DFT results

Task: estimate the rev-vdW-DF2 result for solid Ga2(C3H7S)6 (C3H7S has SMILES CC(C)[S-]) (molecular crystal, space group P-1, 1 formula unit per primitive cell, hypothetical packing copied from the Al analogue, an ordered model of a disordered crystal).
Answer: ⟨Ga–S⟩ 2.312 Å, min. intermol. H-H dist. 2.12 Å, intermolecular d_min(S···H) 2.81 Å and intermolecular d_min(C···H) 2.91 Å

Task: estimate the ωB97X-D3(BJ) result for gaseous ClF⁺ (doublet, cation of: chlorine monofluoride).
Answer: ZPE 0.062 eV and ωe 996 1/cm

Q: What does rev-vdW-DF2 give for Cl adsorbed on Ni/Si-terminated NiSi(111) (axes b < a < c, 1.3 Cl atoms/nm², most stable site)?
A: The largest atomic displacement in the host lattice is 0.07 Å and the strain energy in the host matrix is 0.05 eV.

Q: What does r2SCAN+rVV10 give for Y-substituted anatase TiO₂ with 2 Y on the Ti sublattice and 1 vacancy on the O sublattice per 12 f.u. (lowest-energy configuration found, zero stress, space group P1, axes of the ideal anatase cell with a ≤ b) (remark: this method missed its lab check; the cell is polar, so this may be a frozen ferroelectric's response)?
A: The wavenumber of the soft transverse optical phonon polarised along a is 119 1/cm, the frequency of the soft mode polarized along b is 136 1/cm, the wavenumber of the soft transverse optical phonon polarised along c is 367 1/cm, the a-axis soft-mode contribution normalized to the a-axis ionic dielectric constant is 0.12, the relative contribution of the soft mode to the lattice dielectric constant along b is 0.09 and the soft-mode fraction of the ionic dielectric constant along c is 0.20.

Q: What does transition-state theory on rev-vdW-DF2//r2SCAN+rVV10 give for the reaction HfCl4 → HfCl3* + Cl* at a full inhibitor layer of 1-hexyne (bound by BuCCH → C6H9* + ½ H2; 5.4 per nm²) on bare tungsten(110) (at a gas pressure of 10 Pa, in a 1.48 nm² simulation cell) (remark: not checked against measurements; from a constrained structure, not a true saddle; other bonds change too; the inhibitors move aside, over an unknown barrier; the product can fall back, so it assumes a further step that takes 1 s; the top may be a constrained point on the way into the layer; with estimated vibrations)?
A: The common logarithm of the net per-site reaction rate in s⁻¹ at 150 °C, competition from other reactions ignored is -30.6, the common logarithm of the net per-site reaction rate in s⁻¹ at 250 °C, competition from other reactions ignored is -27.4 and the common logarithm of the net per-site reaction rate in s⁻¹ at 350 °C, competition from other reactions ignored is -25.2.

Q: What does rev-vdW-DF2 give for the reaction RhCp(CO)2* + O* → Rh(cyclo[CCHCHCHCH])(CO)2* + OH* on Rh(111) precovered with 10.2 O per nm² (1.57 nm² of surface per periodic cell)?
A: The transition-state C–H bond length for the bond being broken is 1.35 Å, the H-O bond length in the transition state (forming bond) is 1.23 Å, the imaginary frequency of the transition state (magnitude, rigid slab) is 1194 1/cm, the Bader charge on the adsorbate in the transition state (net) is -0.27 e and the zero-point energy contribution to the forward activation barrier is -0.16 eV.

Q: What does PBEsol on HSE06 geometries give for the mean line of the regular Si atoms inside the amorphous SiO2 on the channel's upper face in a stack of HfO₂/SiO₂ bilayer on (001) silicon (remark: one small model of the interface; the frozen core made Si's shifts 12% too large in test molecules)?
A: The standard deviation of the site-resolved initial-state Si 2p XPS shifts is 0.21 eV.

Q: What does optB88-vdW//rev-vdW-DF2 give for an adlayer of (CH3)3CN on Mo(110) (1.12 nm² cell) (remark: not checked against measurements; a forced packing, past saturation)?
A: The adsorbate formation energy, averaged over all adsorbates at 4.5/nm², with respect to CH₄(g), NH₃(g) and H₂(g) is 1.76 eV.

Task: estimate the r2SCAN+rVV10 result for interstitial Cr inside the layer in free-standing monolayer 2H-WSe2 (remark: the same atoms are lower as another defect; not checked against measurements).
Answer: formation energy for charge state q = 0, with μ_Cr from body-centered cubic Cr 4.09 eV

Task: estimate the a collision-limit estimate on r2SCAN-D4//PBE0-D3(BJ) result for the gas-phase reaction MoO2Cl2(thf) → MoO2Cl2 + THF (thf: tetrahydrofuran) (remark: not checked against measurements; at the collision or kT/h limit).
Answer: log10 of the upper limit to the high-pressure-limit rate constant (s⁻¹) at 200 °C 13.0 and log10 of the upper limit to the high-pressure-limit rate constant (s⁻¹) at 300 °C 13.1

Q: What does r2SCAN ΔSCF on r2SCAN+rVV10 geometries give for a C atom (bonded to F, and to 3 Si of the surface) of intact adsorbed CF on uncovered (111) face of CoSi₂ with a terminal silicon–cobalt–silicon trilayer (θ = 0.91 nm⁻²) (remark: not checked against measurements; at best metastable, as a reacted form is lower; a bond of the surface opens)?
A: The carbon 1s core-electron binding energy shift (ΔCEBE) from C bonded to 4 H in gaseous CH₄, after addition of the work function of the surface without adsorbate is -0.97 eV, the initial-state C 1s binding energy shift (vs. C bound to 4 H in gaseous CH₄, work function of the adsorbate-free surface added) is 3.89 eV and the C 1s binding-energy shift due to final-state effects, relative to carbon bonded to 4 hydrogen atoms in gaseous CH₄, after adding the work function of the surface without adsorbates is -4.86 eV.

Q: What does transition-state theory on optB88-vdW//r2SCAN+rVV10 give for the reaction C6H4N3* + H* → benzotriazole at a full inhibitor layer of benzotriazole (bound by benzotriazole + OH* → C6H4N3* + H2O; 2.1 per nm²) on non-crystalline SiO₂ with 4.1 surface OH groups per square nanometer (cell footprint 1.45 nm²) (remark: r2SCAN+rVV10 missed its lab check on layers' densities and losses; one patch of a glass that a learned potential made; the slab has a lower form)?
A: The Arrhenius activation energy for desorption of the gaseous product at 250 °C is 0.99 eV and the common logarithm of k_des in s⁻¹ for the volatile product at 250 °C is 7.6.

Task: estimate the rev-vdW-DF2//r2SCAN+rVV10 result for the reaction O-H* + MoOF4 → O-MoF4(OH)* on hydroxylated m-ZrO₂(1̄11) with 4.5 bridging OH/nm² (cell footprint 1.33 nm²) (remark: r2SCAN+rVV10 missed its lab check on barriers; other bonds change too).
Answer: ETS relative to the separated reactants -1.04 eV

Q: What does r2SCAN meta-GGA give for wurtzite AlN with Zr on 6.25% of the cation sites and compensating vacancies on 2.08% of the cation sites ((0001) film at +1% biaxial strain, one quasi-random Al44Zr3N48 cell, single domain) (remark: the same calculation in r2SCAN+rVV10 missed its lab check)?
A: The piezoelectric modulus d33,f of a laterally clamped film along the surface normal is 7.50 pm/V.

Task: estimate the r2SCAN+rVV10 result for one Al atom on free-standing pristine monolayer 1T-PtS2 (remark: this method missed its lab check).
Answer: depth of the deepest binding site below the free-atom energy (positive if bound) 4.61 eV, relative energy of the permeation transition state (reference: isolated atom) -1.75 eV, formation energy at the most stable site, referenced to bulk Al -0.87 eV and ETS for penetration vs. bulk Al 1.99 eV

Task: estimate the r2SCAN+rVV10 result for the etch step (*Ge)2(*SiCl)SiCl + Cl(g) → (*Ge)2SiCl2 + *SiCl• (Cl• breaking the Si-Si dimer bond; Ge in place of two of the site's Si neighbours) on dimer-reconstructed Si(100)-(2×1) surface with each dimer atom capped by one Cl (simulation cell with a 1.18 nm² cross-section parallel to the surface) (remark: this method missed its lab check on barriers; a structure isn't fully relaxed; its electronic state is in doubt; other bonds change too; semilocal DFT tends to lower or remove radicals' barriers; the etchant has already bound at the start; the path was followed in a higher electronic state; the saddle may be that of another motion).
Answer: energy barrier referenced to an intermediate 0.37 eV and effective barrier, defined as the largest rise from any state to a later state 0.37 eV

Task: estimate the LAK on r2SCAN geometries result for an O atom (bonded to 4 Zn; 3.52 Å from the defect) at interstitial H (charge +1; as a hydroxyl; nearest metals Zn at 2.3 Å, Zn at 2.4 Å, Zn at 2.4 Å, Zn at 2.6 Å and Zn at 2.6 Å) in amorphous In-Zn oxide (In:Zn = 1:3) (remark: such values missed their lab check; a learned potential made the glass; the sign means little, as η is near 1).
Answer: ¹⁷O quadrupolar coupling constant C_Q -1.39 MHz

Task: estimate the PBE0-D3(BJ)//ωB97X-D3(BJ) result for gaseous TaHF (name: fluorohydridotantalum) (remark: the doublet is spin-contaminated, so the true gap may differ much; a ground state's spin is unsure).
Answer: electronic energy of the doublet relative to the quartet 0.24 eV

Q: What does PW6B95-D3(BJ)//ωB97X-D3(BJ) give for the gas-phase ligand exchange Pt(MeCp)(CH3)3 + Zn(C2H5)2 → Pt(C2H5)(MeCp)(CH3)2 + Zn(C2H5)(CH3) (remark: not checked against measurements; a far lower saddle may exist)?
A: The H(TS) − H(separated reactants) at 298 K on the singlet (S = 0) surface is 156.1 kJ mol⁻¹.

Task: estimate the transition-state theory on r2SCAN+rVV10 result for the reaction Ru(dmbd)(CO)3 → C9H9O3Ru* + H* (by C-H scission; Ru(dmbd)(CO)3 = tricarbonyl(2,3-dimethylbutadiene)ruthenium) at a full inhibitor layer of trimethoxy(propyl)silane (bound by Si(nPr)(OMe)3 → SiC6H15O3* + ½ H2; 1.9 per nm²) on bare Ru(0001) (1.57 nm² cell, gas at 10 Pa) (remark: not checked against measurements; an unconfirmed saddle; assumes that the H is carried off; the inhibitors move aside, over an unknown barrier; with estimated vibrations).
Answer: common logarithm of the net per-site reaction rate in s⁻¹ at 150 °C, competition from other reactions ignored -13.8, common logarithm of the net per-site reaction rate in s⁻¹ at 250 °C, competition from other reactions ignored -11.7 and common logarithm of the net per-site reaction rate in s⁻¹ at 350 °C, competition from other reactions ignored -10.2

Q: What does CCSD(T)//ωB97X-D3(BJ) give for the YI⁺ + I + 2e⁻ channel in electron ionization of gaseous YI₂ (remark: not checked against measurements; includes a large, rough spin-orbit shift)?
A: The thermochemical reaction threshold ΔE(0 K) is 9.95 eV.

Task: estimate the HSE06 hybrid DFT result for interstitial N in wurtzite AlN in P6₃mc (charge +1, spin 1, about Cs symmetry, nucleus: Al with 4 N at 1.90 to 1.91 Å, 2.77 Å from the atom with the most spin) (remark: the isotropic part lacks core polarization).
Answer: a_iso(²⁷Al) -2.29 MHz and b(²⁷Al) = (A∥ − A_iso)/2 0.55 MHz

Task: estimate the DLPNO-CCSD(T)/CBS//B3LYP-D4 plus ωB97M-V/SMD solvation with no outer waters and a literature proton hydration energy result for the ionization of [TiO(H₂O)₅]²⁺ in water to H⁺ and the conjugate base [Ti(OH)₃(H₂O)₃]⁺ (remark: the same calculation in ωB97M-V/SMD missed its lab check; the method's mean absolute error on like measurements is 4.4 log units).
Answer: −log₁₀ Ka (T = 25 °C) 6.0

Task: estimate the r2SCAN+rVV10 result for the polar Pca2₁ phase of HfO₂ with 6.25 cat.% Ti (ε = -3% (biaxial), (111) film, Hf₃₀Ti₂O₆₄ SQS supercell, uniform P reversal, oxygen moving across the cation planes via a Pbcm structure) (remark: this method missed its lab check; real films switch at far lower fields).
Answer: intrinsic Ec from the steepest slope of the path (forward) 16.1 MV/cm and intrinsic coercive field for backward switching, from the steepest slope of the energy path 15.0 MV/cm

Task: estimate the PBEsol ΔSCF on r2SCAN+rVV10 geometries result for a Hf atom (in C9H21HfO3; bonded to 3 O, and to 2 O of the surface) of the adsorbed product of the step O-H* + Hf(OiPr)4 → O-Hf(OiPr)3* + iPrOH on hydroxylated monoclinic HfO2(-111), with 2.3 terminal OH and 2.3 bridging OH per nm² (coverage 0.76 per nm²) (remark: not checked against measurements; the product may have lower forms; less sure for a transition metal in a compound).
Answer: core-level Hf 4f7/2 binding-energy shift (relative to Hf bonded to 4 O in gaseous Hf(OiPr)4) 0.01 eV

Q: What does transition-state theory on r2SCAN-D4//PBE0-D3(BJ) give for the gas-phase reaction Ir(EtCp)(CO)2 + NH3 → Ir(NH2)(CO)2 + EtCpH (remark: not checked against measurements; the saddle lies below the separated products; the barrier from the reactants' complex may be much higher)?
A: The log10 of the pseudo-first-order rate constant in s⁻¹ at 100 Pa of co-reactant and 200 °C is -8.3, the log10 of the pseudo-first-order rate constant in s⁻¹ at 100 Pa of co-reactant and 300 °C is -6.5 and the log10 of the pseudo-first-order rate constant in s⁻¹ at 100 Pa of co-reactant and 400 °C is -5.2.

Task: estimate the r2SCAN + Kubo-Greenwood on PBEsol geometries result for Mo₄₈Si₁₂C₄₀ in amorphous form (generated by the melt-quench method, ionic motion neglected) (remark: this method missed its lab check on glasses; some light atoms bonded to each other; a learned potential made the glass).
Answer: residual resistivity 189 μΩ-cm

Q: What does r2SCAN+rVV10 on rev-vdW-DF2 geometries give for an ordered monolayer of the carboxylic acid C13H23F3O2 (R-COOH → RCOO* + ½ H2, R = 12,12,12-trifluorododecyl) on (111) face of bare copper (surface density 3.04 molecules per nm², 1 in each cell) (remark: this kind of calculation missed its lab check; such changes were mostly too negative)?
A: The ΔΦ is -0.29 eV.

Task: estimate the HSE06 (partly with r2SCAN force constants) + T-matrix and Boltzmann transport result for a Pt substitutional on Mg in MgO in Fm3̄m (charge state +2, free-carrier scattering neglected, defect concentration 1 × 10²⁰ cm⁻³) (remark: the same calculation in r2SCAN missed its lab check on dopants that give free carriers).
Answer: lattice thermal conductivity at 300 K with defect scattering from the mass difference only 42.1 W/m·K

Q: What does rev-vdW-DF2 give for a 5-layer stack of BN in Ab Ba Ab Ba Ab stacking (stacking listed bottom to top, anions in uppercase) (remark: not checked against measurements)?
A: The van der Waals gap between the facing atomic planes of layers 1 and 2 from the bottom is 3.284 Å, the van der Waals gap between the facing atomic planes of layers 2 and 3 from the bottom is 3.271 Å, the van der Waals gap between the facing atomic planes of layers 3 and 4 from the bottom is 3.271 Å and the van der Waals gap between the facing atomic planes of layers 4 and 5 from the bottom is 3.284 Å.

Task: estimate the HSE06 hybrid DFT result for oxygen interstitial near the heterointerface of an amorphous SiO₂ film on amorphous InGaZnO₄ (d = 1.6 Å from interface 2 into a-SiO₂, bonding: 2 O (q = +2), 2 Si (q = -2)) (remark: one site in one model; the defect moves or rebonds away from this site; this method missed its lab check).
Answer: isotropic part of the 17O hyperfine tensor at the atom with the largest spin, charge state -1 -22.0 MHz

Task: estimate the harmonic transition-state theory on rev-vdW-DF2 result for the decomposition of surface-bound SiH₂OCH₃ to surface-bound CH₃O and SiH₂ on silicon-terminated TaSi₂(101̄2) (remark: this method missed its lab check on barriers).
Answer: log10(k_rev/s⁻¹) at 300 °C, per site at unit coverages 9.2